Computed values

barium yttrium bismuth sulfide (Ba2Y2Bi2S) (I4/mmm) | PET-OMat-S (machine-learned potential) | bulk modulus: 37 GPa
VMoSi2Ge2 (Aem2) | DFT (PBEsol) | bulk modulus: 182 GPa
calcium magnesium carbide (CaMg3C6) (Pm) | Hartree-Fock | bulk modulus: 83 GPa
Pt-Au-Cu compound Pt2AuCu (P6_3/mmc) | PET-MAD-S 1.6 (machine-learned potential) | bulk modulus: 196 GPa
Sr2TeH2 (I4/mmm) | DFT (PBEsol) | bulk modulus: 39 GPa
Pt-Rh-Ni-Al compound PtRh3Ni2Al6 (I4mm) | DFT (PBEsol) | bulk modulus: 196 GPa
Nb2Ru6B (Fm-3m) | DFT (PBEsol) | bulk modulus: 297 GPa
Mo2AsP2 (Cm) | PET-OMat-S (machine-learned potential) | bulk modulus: 117 GPa